DFT results

* Nb9Ta2 (space group C2/m), (001) surface, d_slab = 18.6 Å: r2SCAN mean density of states in a window of roughly ±0.2 eV centred on E_F 1.309 states/eV per atom